Computed values

amorphous SiO$_2$ slab bearing 4.1 OH per square nanometer of surface, band of the O-H stretch of hydrogen-bonded OH bonded to Si (one mode per cell) at the reacting site before the step O-H* + O-Ru(C5H5)* → (O)2Ru* + CpH (earlier: RuCp2 binds at O-H and loses Cp as CpH), supercell cross-section 1.5 nm²; r2SCAN+rVV10 (remark: not checked against measurements; one small patch, and a learned potential made the glass); IR intensity per cell with the field normal to the surface 9.4 km/mol